Computed values

orthorhombic Cd3 Se2 Te1 (space group Imm2, No. 44)
functional: rSCAN
calculated electronic band gap: 0.86 eV

orthorhombic antimony trifluoride (SbF3) (space group Ama2, No. 40), at 1 GPa
functional: HSE06+D3
remark: doubtful: two programs disagree under rVV10
(V − V_0)/V_0: -4.655 %